Crystal; Symmetry; Theory; Width of the hyperbolic region [eV]; Mean imaginary dielectric constant ε₂ due to interband transitions at wavelengths of 800 to 2500 nm
Li8BaAg4; No. 139; DFT (r2SCAN); 0.00; 42
Ta3SiN; No. 63; DFT (r2SCAN); 0.00; 47
ordered Hf0.5Zr1.5Cu; No. 123; DFT (r2SCAN); 0.00; 45
Fe4Ni3; No. 191; DFT (r2SCAN); 0.00; 32
Ca3Cu2Au4; C2/m; DFT (r2SCAN); 0.00; 22
HfCuGaGe; P4/nmm; DFT (r2SCAN); 0.00; 32
Fe8Ni; I4/mmm; DFT (r2SCAN); 0.00; 27
Sr2Pd3Bi; R-3m; DFT (r2SCAN); 0.00; 35
ScMgPt5Si2; No. 123; DFT (r2SCAN); 0.00; 49
Y2Cu3Zn2; No. 12; DFT (r2SCAN); 0.00; 43
Ca2Rh3PdSb4; No. 115; DFT (r2SCAN); 0.00; 34
Mg3RhBi; No. 51; DFT (r2SCAN); 0.00; 22
Mg3Rh4Si; R-3m; DFT (r2SCAN); 0.00; 23
BaRh4Si4; I4/m; DFT (r2SCAN); 0.00; 33
Sr3Rh4Ge4; No. 71; DFT (r2SCAN); 0.00; 33
Sc4RhIr2; No. 166; DFT (r2SCAN); 0.00; 30
Ir4Al; I4/m; DFT (r2SCAN); 0.00; 60
Y2Zn3Ge4; No. 64; DFT (r2SCAN); 0.00; 41
Y3Ni4Cu2; No. 12; DFT (r2SCAN); 0.00; 41
MgZn2Ga8; C2/m; DFT (r2SCAN); 0.00; 109
Sr3Zn4; No. 71; DFT (r2SCAN); 0.00; 31
Ca2AgNiN2; No. 47; DFT (r2SCAN); 1.37; 1.5
Y3MgPd2CuAl2; No. 38; DFT (r2SCAN); 0.00; 35
Ti10RhSb5; I422; DFT (r2SCAN); 0.00; 45
Mg2In5; C2/c; DFT (r2SCAN); 0.00; 94
SrRhGa2; No. 63; DFT (r2SCAN); 0.00; 32
Zr2Ni2Rh; No. 127; DFT (r2SCAN); 0.00; 38
Ca3Pd2Au4; No. 12; DFT (r2SCAN); 0.00; 29
Ni2AuAl; No. 59; DFT (r2SCAN); 0.00; 33
LaRhAs; No. 194; DFT (r2SCAN); 0.00; 24
Ca3MgRh8; No. 160; DFT (r2SCAN); 0.00; 55
Hf2TiCu; No. 123; DFT (r2SCAN); 0.00; 44